First-principles data

## CaCu5V2O12 (space group Pn-3), double counting: following, kelvin: 1000
r2SCAN+DMFT at 1000 K, paramagnetic results
Eg (DMFT, paramagnetic): 0.0 eV
maximum single-axis long-lived local moment of the paramagnetic phase from DMFT: 0.77 Bohr magnetons

## Co2NbGa (space group Fm-3m), double counting: fixed, kelvin: 600
r2SCAN+DMFT at 600 K with a fixed double counting, paramagnetic results
Eg (DMFT, paramagnetic): 0.0 eV

## tetragonal MgCo₄Si₂ (space group No. 136), double counting: fixed, kelvin: 600
r2SCAN+DMFT at 600 K with a fixed double counting, paramagnetic results
Eg (DMFT, paramagnetic): 0.0 eV

## V2SiS4 (space group Pnma), double counting: following, kelvin: 600
r2SCAN+DMFT at 600 K, paramagnetic results
Eg (DMFT, paramagnetic): 1.8 eV
maximum single-axis long-lived local moment of the paramagnetic phase from DMFT: 2.92 Bohr magnetons
max. local √⟨m_z²⟩ (DMFT): 3.06 Bohr magnetons

## tetragonal Mn₅GeB₂ (space group No. 140), double counting: fixed, kelvin: 600
r2SCAN+DMFT at 600 K with a fixed double counting, paramagnetic results
Eg (DMFT, paramagnetic): 0.0 eV
maximum single-axis long-lived local moment of the paramagnetic phase from DMFT: 1.55 Bohr magnetons

## tetragonal Fe₄CoAs₄ (space group No. 87), double counting: fixed, kelvin: 600
r2SCAN+DMFT at 600 K with a fixed double counting, paramagnetic results
Eg (DMFT, paramagnetic): 0.0 eV
maximum single-axis long-lived local moment of the paramagnetic phase from DMFT: 1.12 Bohr magnetons

## monoclinic Cr₃Te₄, double counting: fixed, kelvin: 600
r2SCAN+DMFT at 600 K with a fixed double counting, paramagnetic results
Eg (DMFT, paramagnetic): 0.0 eV
maximum single-axis long-lived local moment of the paramagnetic phase from DMFT: 3.78 Bohr magnetons
max. local √⟨m_z²⟩ (DMFT): 3.94 Bohr magnetons

## hexagonal MnAuS₂ (space group No. 194), double counting: fixed, kelvin: 600
r2SCAN+DMFT at 600 K with a fixed double counting, paramagnetic results
Eg (DMFT, paramagnetic): 0.0 eV

## SmMnO3 (space group Pnma), double counting: following, kelvin: 600
PBEsol+DMFT at 600 K, paramagnetic results
remark: 4f levels left out; 4f moments left out
Eg (DMFT, paramagnetic): 1.2 eV
maximum single-axis long-lived local moment of the paramagnetic phase from DMFT: 3.90 Bohr magnetons
max. local √⟨m_z²⟩ (DMFT): 3.97 Bohr magnetons

## orthorhombic FeB (space group No. 63), double counting: fixed, kelvin: 600
r2SCAN+DMFT at 600 K with a fixed double counting, paramagnetic results
Eg (DMFT, paramagnetic): 0.0 eV
observed: FeB (Pnma): band gap = 0 eV (a metal, no gap)

## L10 NiPt (space group No. 123), double counting: fixed, kelvin: 600
r2SCAN+DMFT at 600 K with a fixed double counting, paramagnetic results
Eg (DMFT, paramagnetic): 0.0 eV
observed: Pt0.5Ni0.5 (alloy, disordered fcc, Fm-3m): band gap = 0 eV (a metal, no gap)

## Co3PtN (space group Pm-3m), double counting: fixed, kelvin: 600
r2SCAN+DMFT at 600 K with a fixed double counting, paramagnetic results
Eg (DMFT, paramagnetic): 0.0 eV